Simulation summary

the gas-phase dissociative ionization e⁻ + SiH2BrI → SiHBrI⁺ + H + 2 e⁻ was studied in B2GP-PLYP-D3(BJ)//ωB97X-D3(BJ) (remark: not checked against measurements), where its thermochemical threshold energy at 0 K equals 11.08 eV.
Within transition-state theory on r2SCAN+rVV10, the etch step CH3F(g) → CH3 (on 1 Pt) + F (on 1 Pt) (CH3F breaking its C-F bond) on clean Pt(111) surface (lateral cell area of 1.07 nm²) (remark: not checked against measurements; its electronic state is in doubt) is found to have a log10 of the rate of crossing the barrier in s⁻¹ (from the gas at 1 Torr, per free site, 25 °C) of -21.3, a log10 of the rate of crossing the barrier in s⁻¹ (from the gas at 1 Torr, per free site, 250 °C) of -10.7, a log10 of the rate of crossing the barrier in s⁻¹ (from the gas at 1 Torr, per free site, 600 °C) of -4.8, a log10 of the rate constant of crossing the barrier in s⁻¹ (from the adsorbed state, 25 °C) of -17.0, a log10 of the rate constant of crossing the barrier in s⁻¹ (from the adsorbed state, 250 °C) of -4.5 and a log10 of the rate constant of crossing the barrier in s⁻¹ (from the adsorbed state, 600 °C) of 2.2.
An O atom (bonded to 3 In and 1 Zn at 2.08 to 2.33 Å) in amorphous InGaZnO4 (defect-free, quenched sample 3) was studied in r2SCAN with semicore states (remark: such values missed their lab check; a learned potential made the glass), where its quadrupole coupling C_Q of ¹⁷O equals 3.39 MHz.
a single molybdenum adatom on cobalt (0001) subjected to 1.5% in-plane biaxial compression was studied in RPBE (remark: not checked against measurements), where its hopping diffusion barrier in the easiest direction equals 0.294 eV.
the reaction Ti(HCl)(NH)Cl2* → Ti(NH)Cl2* + HCl* on N/Ti-terminated TiN(100) was studied in RPBE//rev-vdW-DF2 (remark: freeing the products takes more than this barrier; a reactant or product has no intact minimum; the top lies below the separated reactants or products), where its activation barrier from the adsorbed reactant equals -0.07 eV.
Within binary-encounter-Bethe (BEB) theory on Hartree-Fock orbitals with an ωB97M-V threshold, gaseous BMe2F (name: fluorodimethylborane) (remark: not checked against measurements) is found to have a total electron-impact ionization cross section at 12 eV of 0.0712 Å², a total electron-impact ionization cross section at 15 eV of 0.397 Å², a total electron-impact ionization cross section at 20 eV of 2.04 Å², a total electron-impact ionization cross section at 30 eV of 4.84 Å², a total electron-impact ionization cross section at 50 eV of 7.41 Å² and a total electron-impact ionization cross section at 70 eV of 8.14 Å².
the gas-phase reaction ZrCl2(OH)2 → ZrCl2(OH) + OH was studied in PBE0-D3(BJ), where its Zr-O distance to the leaving ligand in the reactant equals 1.891 Å, its total Wiberg-Mayer bond order to the leaving ligand equals 1.09, its relaxed force constant of the bond that breaks equals 382 N/m, its Bader charge on the leaving ligand in the reactant equals -0.62 e and its electronic dissociation energy to unrelaxed fragments equals 547 kJ/mol.
An O atom (bonded to 3 In; to 4 In without the defect; 3.26 Å from the defect) at an O vacancy holding one H (charge -1; as H on metal; the missing O was bonded to 3 In; nearest metals In at 1.9 Å, In at 2.0 Å, In at 2.4 Å, In at 2.7 Å and Zn at 4.0 Å) in amorphous In-Zn oxide (In:Zn = 5:1) was studied in r2SCAN meta-GGA (remark: such values missed their lab check; a learned potential made the glass; the structure isn't a minimum in HSE06; it may ionize in a larger cell; metals trap two of the electrons, and in HSE06 such forms are almost never as stable as charge +1; the sign means little, as η is near 1), where its quadrupole coupling C_Q of ¹⁷O equals -4.70 MHz and its field-gradient asymmetry η equals 0.91.